Computed values

Zr2VTe6 (C2/m, #12) was studied in r2SCAN+D3(BJ), where its density of states within about 0.2 eV of the Fermi level equals 0.409 states/eV per atom, its spin polarisation near the Fermi level equals 50.99 % and its largest spin moment on one atom equals 1.934 μB.

Within r2SCAN, niobium-site tantalum (TaNb) in Ti2NbAl3 (P-3m1, #164) (on 1 of 6 sublattice sites) is found to have a density of states within about 0.4 eV of the Fermi level of 0.634 states/eV per atom.

Sr2RhAgN (P4/mmm, #123) was studied in LDA, where its bulk modulus equals 87 GPa.

Within r2SCAN+D3(BJ), MgCd2ZnSe4 (P3m1) is found to have a calculated band gap of 1.48 eV.